We ran optB88-vdW//rev-vdW-DF2 on NH2NH adsorbed on Ir(211) precovered with 1.6 hfac per nm² (1.82 nm² cell, hfac: hexafluoroacetylacetonate) (remark: the same calculation in rev-vdW-DF2 missed its lab check on clean surfaces) and found that its formation energy relative to NH3(g) and H2(g) is -0.08 eV.
When interstitial F in amorphous In-Ga-Zn oxide (In:Ga:Zn = 2:2:1) (at a site where it rests at charge -1 as a fluoride ion, with F bonded to Zn at 2.00 Å, In at 2.23 Å, In at 2.30 Å, Fermi level at the conduction band minimum, against ½F2) is calculated with DD-PBE0 (remark: a learned potential made the glass; not checked against measurements; one site in one model), the defect formation energy, q = -1 is -4.31 eV.
When atomic N adsorbed on Ru(0001) precovered with 5.9 Cl per nm² (1.02 nm² cell) is calculated with RPBE//rev-vdW-DF2 (remark: the same calculation in rev-vdW-DF2 missed its lab check on clean surfaces), the formation energy relative to NH3(g) and H2(g) is 0.59 eV and the coverage-induced change in adsorption energy from the clean surface (positive if weaker) is 0.54 eV.
We ran r²SCAN on interstitial O near the interface of Al2O3 on Ga-terminated GaAs(001) (0.5 Å into the GaAs from interface 2, the lower cation-terminated (001) face of GaAs against Al2O3, bonded to 1 As + 1 Ga at charge 0, bonded to 1 Al + 2 Ga at charge -2, Fermi level at the VBM of GaAs, against O2 molecules) (remark: one site in one model; its depth differs with its charge; not checked against measurements) and found that its formation energy (q = -1) is 0.03 eV and its formation energy (q = -2) is 0.09 eV.
When SiH2I adsorbed on Si-terminated tetragonal MoSi2(112) precovered with 3.6 (Cp) per nm² (1.65 nm² cell) is calculated with r2SCAN+rVV10//rev-vdW-DF2 (remark: the same calculation in rev-vdW-DF2 missed its lab check on clean surfaces; the layer rearranges into a higher form than its reference, and a lower one may exist; the search may have missed a lower arrangement of the layer), the energy of formation from SiH4(g), HI(g) and H2(g) is -0.76 eV.
When Hf-site Zn near the a-HfO2/a-InGa3Zn2O8 interface (a-HfO2, 1.0 Å from interface 1, 5-fold O-coordinated site, E_F = VBM of a-InGa3Zn2O8, μ referenced to hcp Zn and hcp Hf) is calculated with HSE (remark: one site in one model; not converged with the cell's size; a hybrid's energy for a metal is a doubtful reference; not checked against measurements), the formation energy (q = -2) is 12.47 eV.
When H adsorbed on the Si-terminated (112) surface of tetragonal WSi2 with 4.8 preadsorbed F atoms per nm² (slab area 1.24 × 10⁻¹⁴ cm² per cell) is calculated with rev-vdW-DF2 (remark: this method missed its lab check on clean surfaces), the energy of formation from H2(g) is -0.31 eV and the coverage-induced change in adsorption energy from the clean surface (positive if weaker) is 0.26 eV.
We ran HISS on Al-site Zn near the a-Al2O3/a-InGaZnO4 interface (0.4 Å into the amorphous Al2O3 from interface 2, at a site bonded to 4 O, Fermi level at the VBM of amorphous InGaZnO4, against hcp Zn and fcc Al) (remark: one site in one model; not converged with the cell's size; a hybrid's energy for a metal is a doubtful reference; not checked against measurements) and found that its formation energy (q = 0) is 6.42 eV.
We ran HSE06+D3(BJ) on substitutional W on the Hf site near the interface of amorphous HfO2 on monolayer WS2 (2.8 Å into the amorphous HfO2 from interface 1, at a site bonded to 6 O, Fermi level at the VBM of monolayer WS2, against bcc W and hcp Hf) (remark: one site in one model; not converged with the cell's size; a hybrid's energy for a metal is a doubtful reference; not checked against measurements) and found that its formation energy (q = +2) is 1.84 eV, its formation energy (q = +1) is 3.80 eV and its formation energy (q = 0) is 6.76 eV.
We ran optB88-vdW//rev-vdW-DF2 on CH2OH adsorbed on Rh(211) precovered with 1.7 acac per nm² (1.78 nm² cell, acac: acetylacetonate) (remark: the same calculation in rev-vdW-DF2 missed its lab check on clean surfaces) and found that its energy of formation from CH4(g), H2O(g) and H2(g) is 0.54 eV.
We ran optB88-vdW//rev-vdW-DF2 on Al(C2H5)(acac) adsorbed on Al/Cu-terminated θ-CuAl2(101) (acac: acetylacetonate) (remark: the same calculation in rev-vdW-DF2 missed its lab check) and found that its energy of formation from Al(s), CH4(g), H2O(g) and H2(g) is 3.02 eV.
When an O vacancy near the interface of HfO2/SiO2 on Si(001) (model 2) (0.1 Å into the amorphous SiO2 from interface 3, the second interface of SiO2 with HfO2, at a site bonded to 1 Hf + 1 Si, Fermi level at the VBM of Si, against O2 molecules) is calculated with HISS (remark: one site in one model; a nearby site is lower; a lower state of another sort isn't counted; includes a wider rearrangement of the stack; not converged with the cell's size; not checked against measurements), the formation energy (q = +2) is 4.53 eV.
We ran rev-vdW-DF2 on Al(C2H5)Br on the Al-terminated (110) surface of D0₂₃ ZrAl3 (remark: this method missed its lab check) and found that its energy of formation from Al(s), HBr(g), CH4(g) and H2(g) is -0.99 eV.
When oxygen vacancy in amorphous Ga–Zn–O (Ga:Zn = 1:1) (average over 3 sites with 1 Ga + 2 Zn around the O site, E_F at the CBM, relative to ½O2) is calculated with HSE (remark: a learned potential made the glass; not checked against measurements), the defect formation energy, q = +2 is 4.52 eV.
When interstitial H near the interface of pseudomorphic Si on Si0.75Ge0.25(001) (6.8 Å into the Si from interface 1, bonded to 2 Si at charge +1, bonded to 1 Si at charge -1, Fermi level at the VBM of Si0.75Ge0.25, against H2 molecules) is calculated with HSE (remark: one site in one model; not checked against measurements), the formation energy (q = 0) is 1.74 eV and the formation energy (q = -1) is 2.20 eV.
We ran RPBE//rev-vdW-DF2 on Ti(CH3)Cp adsorbed on Si/Ti-terminated C54-TiSi2(131) (axes a < b < c) (remark: the same calculation in rev-vdW-DF2 missed its lab check) and found that its ΔE_f (vs. Ti(s), CH4(g), H2(g)) is 4.82 eV.
When Ga vacancy near the pseudomorphic Al0.5Ga0.5N/GaN(0001) interface (1.0 Å into GaN off interface 1, the Ga polar face (0001) of GaN abutting Al0.5Ga0.5N, 4 N bonds, Fermi level at the valence-band edge of GaN, Ga referenced to α-Ga) is calculated with HSE (remark: one site in one model; the defect moves or rebonds away from this site; includes a wider rearrangement of the stack; a hybrid's energy for a metal is a doubtful reference; not checked against measurements), the formation energy (q = +3) is 5.35 eV.
We ran HSE on an O interstitial near the Al2O3/GaN(0001) interface (3.2 Å into the GaN from interface 1, the Ga face, (0001), of GaN against Al2O3, bonded to 4 Ga at charge +2, bonded to 2 Ga + 1 N at charge 0, Fermi level at the VBM of GaN, against O2 molecules) (remark: one site in one model; includes a wider rearrangement of the stack; the defect moves or rebonds away from this site; not checked against measurements) and found that its formation energy (q = +2) is -0.88 eV and its formation energy (q = +1) is 0.41 eV.
When C on Si's site near the interface of nitrided SiO2 on 4H-SiC(11-20) (2.3 Å into the 4H-SiC from interface 1, at a site bonded to 3 C + 1 N, Fermi level at the VBM of 4H-SiC, against graphite and Si) is calculated with r²SCAN (remark: one site in one model; not checked against measurements), the formation energy (q = +1) is 4.93 eV, the formation energy (q = 0) is 4.45 eV, the formation energy (q = -1) is 7.25 eV and the formation energy (q = -2) is 10.25 eV.
We ran optB88-vdW//rev-vdW-DF2 on CH3C(C)C(C)CH2 adsorbed on the Al/Ru-terminated RuAl(110) surface (remark: the same calculation in rev-vdW-DF2 missed its lab check) and found that its formation energy relative to CH4(g) and H2(g) is 6.08 eV.
When Hf(CH3O)(MeCp)2(NH2) adsorbed on Hf/N-terminated HfN(100) is calculated with RPBE//rev-vdW-DF2 (remark: the same calculation in rev-vdW-DF2 missed its lab check), the ΔE_f (vs. Hf(s), CH4(g), H2O(g), NH3(g), H2(g)) is 12.30 eV.
We ran HISS on interstitial H near the Al2O3/Si(001) interface (7.9 Å into the Si from interface 2, the lower (001) face of Si against Al2O3, bonded to 2 Si at charge +1, bonded to 1 Si at charge -1, Fermi level at the VBM of Si, against H2 molecules) (remark: one site in one model; not checked against measurements) and found that its formation energy (q = 0) is 1.85 eV and its formation energy (q = -1) is 2.84 eV.
When SiHI2 adsorbed on the Si/Ti-terminated Ti5Si3(0001) surface is calculated with r2SCAN+rVV10//rev-vdW-DF2 (remark: the same calculation in rev-vdW-DF2 missed its lab check; run without spin, with rev-vdW-DF2's change with spin added; the program warned about an electronic state; some starts fell apart, so it may be short-lived), the energy of formation from HI(g), SiH4(g) and H2(g) is -4.58 eV.
When an O vacancy near the interface of amorphous La2O3 on amorphous HfO2 (0.5 Å into the amorphous HfO2 from interface 1, at a site bonded to 2 Hf + 2 La, Fermi level at the VBM of amorphous La2O3, against O2 molecules) is calculated with HSE (remark: one site in one model; not checked against measurements), the formation energy (q = +1) is 2.62 eV, the formation energy (q = 0) is 6.25 eV, the formation energy (q = -1) is 10.54 eV and the formation energy (q = -2) is 14.94 eV.